Calculated properties

* α-cristobalite SiO2 (101) with a trimethylsiloxy grafting density of 2.4 nm⁻² and a surface OH density of 2.4 nm⁻², O atom (in O3; bonded to O, and to C of the surface; accepting an H bond from O) of reacted O3 (turned into CH3O3 (with CH3 from the slab, on Si)), coverage 0.61 per nm²: HSE06 ΔSCF on r2SCAN+rVV10 geometries (remark: its lab check passed, but had no case like this; one of several forms of this termination; other products may be lower; less sure, as electrons probably drifted into a level that the hole pulls down) core-level O 1s binding energy (from the vacuum level of the adsorbate-free surface, calibrated to one measured line) 539.10 eV, core-level O 1s binding-energy shift (relative to the substrate's own line) 1.87 eV
* a-HfO2 with OH coverage of 6.7 nm⁻², O atom (bonded to O and 2 Hf of the surface) of adsorbed atomic O, coverage 0.84 per nm²: r2SCAN ΔSCF on r2SCAN+rVV10 geometries (remark: its lab check passed, but had no case like this; one small patch, and a learned potential made the glass; a bond of the surface opens; less sure, as electrons probably drifted into a level that the hole pulls down) core-level O 1s binding energy (from the vacuum level of the adsorbate-free surface, calibrated to one measured line) 536.44 eV, core-level O 1s binding-energy shift (relative to the substrate's own line) 2.10 eV, final-state (screening) part of the O 1s shift (relative to the substrate's own line) 0.27 eV
* amorphous Al2O3 with 7.2 OH per nm², O atom (in CO2; bonded to C; accepting 2 H bonds from O) of reacted CO2 (turned into CHO3 (with OH from the slab, on Al)), coverage 0.90 per nm²: HSE06 ΔSCF on r2SCAN+rVV10 geometries (remark: one small patch, and a learned potential made the glass; the surface is metastable, as it has a lower form; other products may be lower) core-level O 1s binding energy (from the vacuum level of the adsorbate-free surface, calibrated to one measured line) 537.30 eV, core-level O 1s binding-energy shift (relative to the substrate's own line) 1.31 eV
* bilayer of a-Al2O3 on top of a-SiO2, mean line of the regular O atoms inside the amorphous SiO2 in a stack: r2SCAN ΔSCF on HSE06 geometries (remark: one small model of the interface; includes this model's interface dipole) core-level O 1s binding energy (from the valence band maximum of amorphous Al2O3, calibrated to one measured line) 530.14 eV
* Mo(110)-(2×1) with 0.5 ML of O in threefold hollow sites, surface O atom (bonded to 3 Mo, and to Hf of the adsorbate; 0.2 Å above the adsorbate-free surface's top heavy atom; one of 2 alike) beside intact adsorbed HfCp(NMe2)3, coverage 0.89 per nm²: RPBE ΔSCF on r2SCAN+rVV10 geometries (remark: its lab check passed, but had no case like this; at best metastable, as a reacted form is lower) core-level O 1s binding energy (from the Fermi level, calibrated to one measured line) 530.44 eV
* bare Ir(111), O atom (bonded to H and C) of intact adsorbed EtCOOH, coverage 0.98 per nm²: r2SCAN ΔSCF on r2SCAN+rVV10 geometries (remark: its lab check passed, but had no case like this) core-level O 1s binding energy (from the Fermi level, calibrated to one measured line) 533.09 eV
* hydroxylated monoclinic ZrO2(-111) surface (4.5 bridging OH/nm²), surface O atom (bonded to 3 Zr, and to Cl of the adsorbate; 0.8 Å below the adsorbate-free surface's top heavy atom) beside reacted ClF3 (split into ClF (on O) and 2 × F (on Zr)), coverage 0.75 per nm²: r2SCAN ΔSCF on r2SCAN+rVV10 geometries (remark: its lab check passed, but had no case like this; other products may be lower) core-level O 1s binding energy (from the vacuum level of the adsorbate-free surface, calibrated to one measured line) 536.09 eV, core-level O 1s binding-energy shift (relative to the substrate's own line) 1.43 eV, initial-state part of the O 1s shift (relative to the substrate's own line) 1.41 eV, final-state (screening) part of the O 1s shift (relative to the substrate's own line) 0.02 eV
* (111) surface of TiN with a full oxygen overlayer where the next nitrogen layer would lie and hydrogen on every third oxygen atom, O atom (bonded to 3 Ti of the surface) of reacted O3 (split into O (on Ti) and O2 (on Ti)), coverage 1.08 per nm²: PBEsol ΔSCF on r2SCAN+rVV10 geometries (remark: its lab check passed, but had no case like this; an idealized termination; other products may be lower) core-level O 1s binding energy (from the Fermi level, calibrated to one measured line) 530.70 eV
* clean Ru(0001) surface, O atom (bonded to N) of intact adsorbed NO, coverage 0.99 per nm²: RPBE ΔSCF on r2SCAN+rVV10 geometries core-level O 1s binding energy (from the Fermi level, calibrated to one measured line) 530.28 eV